With EAM (force field), we obtain for MoCo2Ni (Fmmm, No. 69) (remark: doubtful: it relaxed to a cell whose proportions differ from the given one's by over 8%) an elastic constant C11 of 112.8 GPa, an elastic constant C12 of 195.0 GPa, an elastic constant C13 of 137.2 GPa, an elastic constant C33 of 195.1 GPa and an elastic constant C44 of 85.16 GPa.

With PBEsol, we obtain for Fr2PtH2 (I4/mmm) an elastic constant C11 of 29.82 GPa, an elastic constant C12 of 15.00 GPa, an elastic constant C13 of 5.77 GPa, an elastic constant C33 of 27.29 GPa and an elastic constant C44 of -0.99 GPa.

With PBEsol, we obtain for SrAg2Te2 (P-3m1, No. 164) (remark: doubtful: the cell is unstable against strain in DFT) an elastic constant C11 of 70.52 GPa, an elastic constant C12 of 39.33 GPa, an elastic constant C13 of 34.23 GPa, an elastic constant C33 of 68.29 GPa and an elastic constant C44 of -19.69 GPa.

Calculations on WCo2Ni (I4/mmm, No. 139) with EAM (force field) (remark: doubtful: it relaxed to a cell whose proportions differ from the given one's by over 8%) yield an elastic constant C11 of 171.2 GPa, an elastic constant C12 of 285.8 GPa, an elastic constant C13 of 178.0 GPa, an elastic constant C33 of 264.6 GPa and an elastic constant C44 of 95.38 GPa.